DFT results

## low-cristobalite AlPO₄
DFT-PBE results
energy relative to the I-4 structure: 2.48 meV/atom

## LiH₂N [Fddd]
MACE-MPA-0+D3(BJ) (machine-learned potential) results
energy relative to the I-4 structure: 7.78 meV/atom

## ZnGa₂S₄ [R3m]
rev-vdW-DF2 results
energy relative to the I-4 structure: 135.1 meV/atom

## Cu2ZnSnS4 [Pmn21]
SCAN results
remark: doubtful: it includes the strain energy of another functional's geometry
energy relative to the I-4 structure: 8.11 meV/atom